DFT results

DFT (PBEsol) gives Gd2Co2SiGe5 (Amm2) an energy of mixing from GdCoSi3 and GdCoGe3 in the I4mm structure of 12.62 meV/atom, a Poisson's ratio (Hill average) of 0.278, a longitudinal speed of sound in a polycrystal of 4.873 km/s, a transverse speed of sound in a polycrystal of 2.702 km/s and an elastic Debye temperature of 348.9 K.